First-principles data

binary-encounter-Bethe (BEB) theory on G0W0 levels//ωB97X-D3(BJ) gives gaseous CF2BrCF2Br (name: 1,2-dibromotetrafluoroethane) (remark: not checked against measurements) an electron-impact TICS at 100 eV of 14.9 Å², an electron-impact TICS at 200 eV of 12.6 Å², an electron-impact TICS at 500 eV of 7.81 Å² and an electron-impact TICS at 1000 eV of 4.86 Å².
binary-encounter-Bethe (BEB) theory on G0W0 levels//ωB97X-D3(BJ) gives gaseous SiFCl2I (name: dichlorofluoroiodosilane) (remark: not checked against measurements) an electron-impact TICS at 100 eV of 14.2 Å², an electron-impact TICS at 200 eV of 11.1 Å², an electron-impact TICS at 500 eV of 6.39 Å² and an electron-impact TICS at 1000 eV of 3.85 Å².
binary-encounter-Bethe (BEB) theory on G0W0 levels//ωB97X-D3(BJ) predicts that gaseous PtO3 (name: platinum trioxide) (remark: not checked against measurements) has an electron-impact TICS at 100 eV of 9.39 Å², an electron-impact TICS at 200 eV of 8.16 Å², an electron-impact TICS at 500 eV of 5.17 Å² and an electron-impact TICS at 1000 eV of 3.24 Å².
binary-encounter-Bethe (BEB) theory on G0W0 levels//ωB97X-D3(BJ) gives gaseous nPrCHO (name: butanal) (remark: not checked against measurements) an electron-impact TICS at 100 eV of 12.0 Å², an electron-impact TICS at 200 eV of 9.73 Å², an electron-impact TICS at 500 eV of 5.78 Å² and an electron-impact TICS at 1000 eV of 3.52 Å².
binary-encounter-Bethe (BEB) theory on G0W0 levels//ωB97X-D3(BJ) predicts that gaseous CrO2(OiPr)2 (name: diisopropoxodioxochromium) (remark: not checked against measurements) has an electron-impact TICS at 100 eV of 26.4 Å², an electron-impact TICS at 200 eV of 21.9 Å², an electron-impact TICS at 500 eV of 13.4 Å² and an electron-impact TICS at 1000 eV of 8.24 Å².
binary-encounter-Bethe (BEB) theory on G0W0 levels//ωB97X-D3(BJ) gives gaseous GeCl3(OtBu) (name: (tert-butoxy)trichlorogermane) (remark: not checked against measurements) an electron-impact TICS at 100 eV of 24.8 Å², an electron-impact TICS at 200 eV of 19.5 Å², an electron-impact TICS at 500 eV of 11.3 Å² and an electron-impact TICS at 1000 eV of 6.84 Å².
binary-encounter-Bethe (BEB) theory on G0W0 levels//ωB97X-D3(BJ) predicts that gaseous AlBrI2 (name: bromodiiodoaluminium) (remark: not checked against measurements) has an electron-impact TICS at 100 eV of 15.9 Å², an electron-impact TICS at 200 eV of 11.5 Å², an electron-impact TICS at 500 eV of 6.25 Å² and an electron-impact TICS at 1000 eV of 3.67 Å².
binary-encounter-Bethe (BEB) theory on G0W0 levels//ωB97X-D3(BJ) gives gaseous CuF(hfac) (name: fluoro(hexafluoroacetylacetonato)copper) (remark: not checked against measurements) an electron-impact TICS at 100 eV of 21.1 Å², an electron-impact TICS at 200 eV of 19.7 Å², an electron-impact TICS at 500 eV of 13.3 Å² and an electron-impact TICS at 1000 eV of 8.59 Å².
binary-encounter-Bethe (BEB) theory on G0W0 levels//ωB97X-D3(BJ) gives gaseous ZrH4 (name: zirconium tetrahydride) (remark: not checked against measurements) an electron-impact TICS at 100 eV of 6.66 Å², an electron-impact TICS at 200 eV of 5.02 Å², an electron-impact TICS at 500 eV of 2.85 Å² and an electron-impact TICS at 1000 eV of 1.70 Å².
binary-encounter-Bethe (BEB) theory on G0W0 levels//ωB97X-D3(BJ) predicts that gaseous Ca(O2CH)2 (name: bis(formato)calcium) (remark: not checked against measurements) has an electron-impact TICS at 100 eV of 12.6 Å², an electron-impact TICS at 200 eV of 10.7 Å², an electron-impact TICS at 500 eV of 6.59 Å² and an electron-impact TICS at 1000 eV of 4.08 Å².
binary-encounter-Bethe (BEB) theory on G0W0 levels//ωB97X-D3(BJ) predicts that gaseous SiH3(OCH2CF3) (name: (2,2,2-trifluoroethoxy)silane) (remark: not checked against measurements) has an electron-impact TICS at 100 eV of 12.6 Å², an electron-impact TICS at 200 eV of 10.9 Å², an electron-impact TICS at 500 eV of 6.86 Å² and an electron-impact TICS at 1000 eV of 4.28 Å².